Computed values

- TaBi2SbO8 in Immm, no. 71: MACE-MPA-0 (machine-learned potential) E_form -1.87 eV/atom
- CoFeSi4 in R-3m, no. 166: PBE E_form -0.36 eV/atom
- CoPd in Pmmn, (100) surface, 5.3 Å film: LDA magnetization M 1.10 μB/atom
- rutile hafnium dioxide, (100) surface plane, 12.1 Å slab: PBE E_vac − E_VBM 7.70 eV
- Sn2CGe in P3m1, no. 156, substitutional Bi on the Ge site (Bi_Ge), substitution level 1/9: r2SCAN density of states within about 0.4 eV of the Fermi energy 0.241 states/eV per atom
- InAlO3 in R3c, no. 161: PBEsol electron effective mass m* 0.29 m0
- rutile VO2 in P42/mnm, In substituting for V, 1 in 8: vdW-DF-C09 density of states within about 0.4 eV of the Fermi energy 0.446 states/eV per atom, spin polarization ratio near the Fermi energy 77.11 %, net spin magnetisation per cell 6 μB, highest spin magnetic moment among all atomic sites 1.046 μB
- Al2GaInO6 in R3, no. 146, substitutional Mg on the Al site (Mg_Al) (site 2 of 2), substitution level 1/8: PBE+D3(BJ) (remark: doubtful: it includes the strain energy of another functional's geometry) substitution energy E_sub 3.18 eV
- α-gallium germanium telluride, isolated sheet, number of layers: 2: HSE06 theoretical electronic band gap 1.15 eV
- CuAgCo2 in P1, no. 1: PBEsol cell volume per atom 12.3 A^3/atom
- CdNa2Cl4 in Pbam, no. 55, (010) surface plane, 5.9 Å slab: HSE06@PBE E_vac − E_VBM 7.96 eV
- In3GaTe2Se2 in C2, (100) surface, 4.1 Å film: HSE06 theoretical E_g (direct) 2.280 eV
- LiBaGaP2 in I-4m2: PBE hole conductivity effective mass (directional harmonic mean) 0.272 m0
- Hf3SSe5 in P3m1, neutral Se vacancy (site 3 of 5), 63-atom cell: PBE+D3(BJ) mean outward displacement of first-shell atoms from the defect site 0.330 Å, greatest distance moved by any host atom 0.337 Å
- Zn3MgO4 in Cm, no. 8, (010) surface plane, 4.9 Å slab: PBEsol E_vac − E_VBM 5.80 eV
- rutile TiO2 in P42/mnm, (100) surface, 9.2 Å film: r2SCAN electron affinity 5.24 eV; vs lab value: TiO2 (rutile, P42/mnm): electron affinity = 3.9 eV (approximate)
- Nb2CuKO6 in R32, no. 155, neutral O vacancy (V_O) (3-fold site), 40-atom supercell: LDA theoretical largest energy gap near the Fermi level 0.738 eV, theoretical HOMO-LUMO gap 0.000 eV
- lead monoselenide, isolated sheet: rev-vdW-DF2 E_vac − E_VBM 4.63 eV
- BiSbSe2Te in R3m, neutral Te-on-Bi antisite, 35-atom cell, from the pure elements: LDA (remark: doubtful: it includes the strain energy of another functional's geometry) ΔE_f 1.48 eV
- SnSiGe in Cm, (010) surface, 4.2 Å film, hydrogen-capped: r2SCAN E_vac − E_VBM 5.16 eV
- Al3P2As in P3m1, no. 156: PBE+D3(BJ) theoretical E_g (direct) 2.408 eV
- δ-GaSe in P63mc, sheet, 2 layers: HSE06 E_vac − E_VBM 5.92 eV; vs lab value: GaSe (phase not stated): ionisation energy = 5.4 eV
- SnSiGe2 in P63mc, no. 186, (10-10) surface plane, 7.1 Å layer with hydrogen surface passivation: BLYP electron affinity 3.40 eV
- boron nitride, slab model of the (110) surface, ca. 9 Å thick, outermost boron exchanged for indium: PBE density of states within about 0.2 eV of the Fermi energy 0.232 states/eV per atom
- W2MoS3Se3 in Cm, sheet, 2 layers: PBE0@PBE theoretical E_g (direct) 2.635 eV
- antifluorite disodium sulfide, (110) surface plane, 9.3 Å slab: HSE06@PBE theoretical electronic band gap 3.19 eV
- LiNaSe2 in P3m1, no. 156: PBE cell volume per atom 22.9 A^3/atom
- HfSSe in R3m, no. 160, isolated sheet, number of layers: 3: PBE+D3(BJ) theoretical electronic band gap 0.30 eV
- calcium boride in Pm-3m, no. 221, substitutional C on the B site (C_B), dopant: C, 4.17%: PBE+D3(BJ) theoretical HOMO-LUMO gap 0.000 eV
- Pb2SSe in R-3m, no. 166, (11-20) surface plane, 6.4 Å slab: revPBE (remark: doubtful: it includes the strain energy of another functional's geometry) surface energy γ 0.40 J m⁻²
- FeCuSrO3 in Amm2, no. 38, (010) surface plane, 7.9 Å slab: PBEsol surface energy γ 0.71 J m⁻²
- calcium pernitride in I4/mmm, no. 139, (100) surface plane, 9.0 Å slab: PBEsol (remark: doubtful: it includes the strain energy of another functional's geometry) surface energy γ 0.67 J m⁻²